First-principles data

Ag2F [P-3m1], (11-20) surface, 5.8 Å film
functional: DFT (r2SCAN)
remark: doubtful: it includes the strain energy of another functional's geometry
surface energy: 0.77 J/m^2

TiZrSr2O6 [I4/m]
functional: r²SCAN+D3(BJ)-ATM
volume: 12.8 Å^3/atom

In3As2Sb [F222]
functional: DFT-PBEsol
length of lattice vector a: 6.236 Å
cell parameter along the b axis: 6.239 Å
length of lattice vector c: 18.70 Å
density: 5.624 g cm⁻³
avg. NN distance rNN: 2.680 Å
mean In–neighbor distance (4 nearest neighbors): 2.702 Å

Zn3S2Se [Imm2], (010) surface, 11.6 Å film
functional: PBEsol+D3(BJ)
conduction band minimum below the vacuum level: 3.64 eV

AlIn3ScN5 [R3m], neutral nitrogen vacancy defect (VN) (site 2 of 5), 30-atom cell, from the pure elements
functional: DFT (r2SCAN)
energy of formation: 2.01 eV

CoCd3S4 [Amm2], neutral cobalt vacancy defect (VCo), 32-atom cell
functional: DFT-PBE
remark: doubtful: the moment doesn't fit the electron count, so bands are partly filled on this k-mesh
net spin magnetization integrated over the cell: 7.595 Bohr magnetons
maximum site-projected spin moment: 2.009 Bohr magnetons

NaS2 (sodium tetrasulfide) [I-42d], (110) surface plane, 6.9 Å film
functional: optB88-vdW
conduction band minimum below the vacuum level: 3.37 eV

RuBr3 (ruthenium(III) bromide) [P63/mcm], substitutional iodine on the bromine site (IBr), 1 in 18
functional: r²SCAN+rVV10
remark: doubtful: it includes the strain energy of another functional's geometry
substitution energy: 0.30 eV

Al4Se3S [P3m1], neutral Al interstitial, 32-atom cell
functional: PBE+D3(BJ)
largest host-atom relaxation distance: 1.525 Å

ZnSe [I-4m2], under -1% of biaxial strain in the (001) plane
functional: DFT-PBE
length of lattice vector a: 4.012 Å
length of lattice vector c: 5.794 Å

RhLiB2 [P-6m2], substitutional carbon on the boron site (CB), 1 in 12
functional: DFT-PBEsol
substitution energy: 0.81 eV

TiTaO4 [Cmmm], (010) surface plane, 3.4 Å film
functional: DFT (LDA)
remark: doubtful: it includes the strain energy of another functional's geometry
surface energy: 1.22 J/m^2

Li3NaI4 [Pm-3m]
functional: rSCAN
remark: doubtful
reciprocal of the direction-averaged inverse hole effective mass: 0.742 m0

WVTiN3 [Amm2], (010) surface plane, 8.5 Å film
functional: PET-MAD-S 1.6 (machine-learned potential)
surface energy: 3.10 J/m^2

Al4P3Sb [Cm]
functional: PET-OMat-S (machine-learned potential)
maximum phonon frequency at Γ (simulation cell): 424.8 1/cm

Sr4Se3S [Pm-3m]
functional: DFT-PBE
density: 4.224 g cm⁻³
avg. NN distance rNN: 3.122 Å
length of lattice vector a: 6.245 Å
mean S–neighbor distance (6 nearest neighbors): 3.122 Å
mean Se–neighbor distance (6 nearest neighbors): 3.122 Å